Calculated properties

| crystal | case | theory | conduction band minimum below the vacuum level [eV] | measured |
|---|---|---|---|---|
| baddeleyite (zirconia) | (110) face, 3.6 Å thick film | optB88-vdW | 2.85 | ZrO2 (phase not stated): electron affinity = 2.4 eV |